wurtzite cadmium(II) sulfide (space group P63mc, No. 186), -1.5% uniaxial strain along [1-100] by r²SCAN => lowest optical phonon at the zone centre (negative if imaginary) 40.83 cm⁻¹, mean lattice thermal conductivity at 300 K 13.93 W/(m K), lattice thermal conductivity across the c axis at 300 K 13.65 W/(m K), lattice thermal conductivity along the c axis at 300 K 14.49 W/(m K), mean lattice thermal conductivity at 300 K with a single isotope of each element 14.67 W/(m K); vs experiment: unstrained CdS (greenockite, P63mc): thermal conductivity 14 W/(m K) (in the basal plane); unstrained CdS (wurtzite, P63mc): thermal conductivity 0.16 W/(cm K), or 16 W/(m K) (298 K), thermal conductivity 0.2 W/(cm K), or 20 W/(m K) (along c)
NaGeNO (space group Pmmn, No. 59) by GGA-PBEsol => lowest optical phonon at the zone centre (negative if imaginary) -233.4 cm⁻¹
MoVSe2Te2 (space group P3m1) by rVV10 => lowest optical phonon at the zone centre (negative if imaginary) 21.08 cm⁻¹
HfPd (space group Cmcm, No. 63) by r²SCAN => lowest optical phonon at the zone centre (negative if imaginary) 87.85 cm⁻¹
Sn3S2BrCl (space group Cm), on the lattice of Pb3S2BrCl by GGA-PBEsol => lowest optical phonon at the zone centre (negative if imaginary) 22.40 cm⁻¹
Cd5HgSe6 (space group P31m, No. 157) by GGA-PBEsol => lowest optical phonon at the zone centre (negative if imaginary) 28.98 cm⁻¹, mean lattice thermal conductivity at 300 K 2.451 W/(m K), lattice thermal conductivity along the c axis at 300 K 2.705 W/(m K)
Sc4As3S (space group Cmmm, No. 65), +2% biaxial strain in the (001) plane, other dimensions held by r²SCAN => lowest optical phonon at the zone centre (negative if imaginary) 113.1 cm⁻¹
Co7In (space group Fm-3m), on the lattice of Rh7In by r²SCAN => lowest optical phonon at the zone centre (negative if imaginary) 78.03 cm⁻¹
Cd2Ni3Si (space group R-3m, No. 166) by PET-OMat-S (machine-learned potential) => lowest optical phonon at the zone centre (negative if imaginary) 98.62 cm⁻¹
Al7As5Sb2 (space group R3m, No. 160) by r²SCAN => lowest optical phonon at the zone centre (negative if imaginary) 37.49 cm⁻¹
Ni2CuAl (space group I4/mmm, No. 139) by r²SCAN => lowest optical phonon at the zone centre (negative if imaginary) 199.1 cm⁻¹
NbWSSe3 (space group P3m1, No. 156), at 4 GPa by rVV10 => lowest optical phonon at the zone centre (negative if imaginary) 29.33 cm⁻¹